Calculated properties

Si(100)-(2×1), with one Br on each dimer atom, band of the Si-Br stretch of Br bonded to Si (mixed with the motion of the slab's own bonds; 8 modes per cell), 1.2 nm² cell
functional: r2SCAN+rVV10
remark: not checked against measurements; this method's intensities are noisy on Si and Ge, and weak ones by twofold or more; less sure, as it couples to atoms that were held
IIR per cell (E ⊥ surface): 54 km/mol

SiO2 (amorphous, surface OH: 4.1 nm⁻²), band of the bend of OH bonded to Si (the highest in wavenumber of 4 such; one mode per cell) at the reacting site before the step O-H* + Hf(NEtMe)4 → O-Hf(NEtMe)3* + HNEtMe, 1.5 nm² cell
functional: rev-vdW-DF2
remark: not checked against measurements; one small patch, and a learned potential made the glass
IIR per cell (E ⊥ surface): 22 km/mol